Computed values

Sr₂Au₄ZnSn₃ (space group P-4m2) was studied in DFT-r2SCAN, where its mass per unit volume equals 9.54 g/cm3.